First-principles data

formula, space group, system, theory, electron effective mass [m0]
rhombohedral B5PAs3Sb, R3m, "(0001) in-plane biaxial strain of +1%, no out-of-plane cell relaxation", r2SCAN, 0.32
monoclinic GaAlN2, Cm, -, LDA, 0.25
In2Al3AsP4, R3m, -0.8% biaxial strain in the (0001) plane, PBEsol, 0.34
Ga2AlP2As, Pmm2, -, r2SCAN, 0.33
C20H16Br2, P-1, -1.6% biaxial strain in the (001) plane, r2SCAN+rVV10, 1.40
orthorhombic SnSi2O6, C222, "(001) in-plane biaxial strain of +2.4%, no out-of-plane cell relaxation", rev-vdW-DF2, 0.58
orthorhombic ZrSiO4, Cmmm, -, AM05, 0.56
monoclinic Sr2ZnN2O8, C2/m, -, r2SCAN, 0.59